DFT results

| Formula | Symmetry | Case | Theory | Remark | Result |
|---|---|---|---|---|---|
| HfZrO4 | Pc | +0.5% biaxial strain in the (010) plane | r2SCAN | - | softest optical mode frequency at q = 0 (negative if unstable) 101.3 cm⁻¹; average electronic part of the relative permittivity 4.688; long-wavelength refractive index n_∞ averaged over polarisation directions 2.165 |
| LuAP | I4/mcm, No. 140 | - | WC | doubtful: it includes the strain energy of another functional's geometry | E_f -3.3 eV/atom |
| palladium dioxide | I4₁/amd, No. 141 | uniaxially strained by -0.5% along [001] | PBE | - | density of states within about 0.2 eV of the Fermi energy 0.567 states/eV per atom; strain energy 0.271 meV atom⁻¹; σ_uniaxial (tensile > 0) -0.984 GPa |
| Mg3BiH3 | Pm-3m | - | PBE | - | direction-averaged hole mass m_h (harmonic mean) 0.559 m_e |
| Co2Pd2Mn | R3m | - | PET-OMat-S (machine-learned potential) | - | shear modulus (VRH average) 54.15 GPa; Hill Young's modulus E_H 144.4 GPa; elastic stiffness constant C11 239.4 GPa; elastic stiffness constant C12 94.05 GPa; elastic stiffness constant C13 94.09 GPa; elastic stiffness constant C33 259.2 GPa |
| ordered W₀.₅Mo₀.₅SSe | P3m1, No. 156 | +1% (0001) biaxial strain, out-of-plane dimension fixed | PET-OMat-S+D3(BJ) (machine-learned potential) | - | strain energy 2.864 meV atom⁻¹; half-trace of the in-plane stress tensor (compression negative) 2.425 GPa |
| TiSi₂O₆ | C2, No. 5 | - | RPBE | - | direction-averaged hole mass m_h (harmonic mean) 2.886 m_e |
| ZnZrN₂ (zinc zirconium nitride) | Ima2, No. 46 | - | PBEsol | - | volume per atom 18 Å³ per atom |